{"compound": "LaAt3", "space_group": "Cmcm", "system": "sheet, 1 layer", "method": "r2SCAN+D4", "hole eff. mass (directional harmonic avg.) [m₀]": 0.421}
{"compound": "monoclinic intermetallic AgAu3Cu2Sn2", "space_group": "Pm, No. 6", "system": "neutral Sn-site vacancy (8-fold site), 32-site supercell, all Δμ = 0 relative to the elemental phases", "method": "HSE06", "remark": "doubtful: it includes the strain energy of another functional's geometry", "E_f [eV]": 0.7}
{"compound": "Pt2NiTe6", "space_group": "P-31m", "method": "SevenNet-0 (machine-learned potential)", "stiffness matrix element C11 [GPa]": 57.17, "stiffness matrix element C12 [GPa]": 44.07, "stiffness matrix element C13 [GPa]": 15.22, "stiffness matrix element C33 [GPa]": 13.63, "stiffness matrix element C44 [GPa]": -4.29, "highest zone-center phonon frequency of the computed cell [1/cm]": 173.8}
{"compound": "cubic magnesium sulphate", "space_group": "F-43m, No. 216", "method": "SCAN0", "calculated energy gap [eV]": 8.2}
{"compound": "orthorhombic MgZn3O4 (magnesium zinc oxide)", "space_group": "Cmcm, No. 63", "system": "(010)-oriented surface, film 7.8 angstroms in thickness", "method": "r2SCAN", "surface energy σ [J/m2]": 2.9}
{"compound": "monoclinic KCuH2 (potassium copper hydride)", "space_group": "C2/m, No. 12", "system": "(110)-oriented surface, film 8.3 angstroms in thickness", "method": "HSE06", "ionization potential (IP) [eV]": 4.0}
{"compound": "monoclinic BaTiF5 (barium titanium fluoride)", "space_group": "C2/c, No. 15", "system": "neutral interstitial H atom, 42-atom host supercell", "method": "B1WC", "calculated maximum gap around the Fermi energy [eV]": 2.505, "calculated energy gap between occupied and unoccupied states [eV]": 0.866, "cell spin magnetic moment [μB]": 5, "highest spin magnetic moment among all atomic sites [μB]": 0.904}
{"compound": "monoclinic Sc4GaTe2Se", "space_group": "P2/m, No. 10", "method": "HSEsol", "electronic density of states near the Fermi level (within about 0.4 eV) [states/eV per atom]": 0.304}